- Pd<sub>2</sub>Si (No. 157), zinc substitutional on palladium (4-fold site), site fraction 1/18: DFT (PBEsol) lattice constant a 6.521 Å, lattice constant c 3.393 Å, mean distance from the doped site to its 4 nearest neighbours 2.545 Å, change in volume per atom 0.128 %